Computed values

A substitutional fluorine impurity at the carbon site paired with a substitutional scandium impurity at the silicon site in 4H-carborundum (in its lowest form at each charge) was studied in HSE06 (remark: not checked against measurements), where its lowest diagonal component of the elastic dipole tensor in its principal axes, for charge state +2 and a Fermi level at the valence band edge (positive if it swells the crystal) equals 7.2 eV, its middle eigenvalue of the elastic dipole tensor, charge state +2, E<sub>F</sub> at the valence band maximum (positive for lattice expansion) equals 19.6 eV and its P<sub>1</sub> in the +2 charge state for E<sub>F</sub> = E<sub>v</sub> (elastic dipole principal values ordered P<sub>1</sub> ≥ P<sub>2</sub> ≥ P<sub>3</sub>, positive for dilatation of the crystal) equals 20.9 eV.